Computed values

According to DFT-PBEsol, TiHf3N4 [P2_1/m] ((100)-plane biaxial strain: -2.4%) has a d_max from Ti to its first coordination shell of 2.226 Å and an out-of-plane strain normal to (100) of 1.848 %.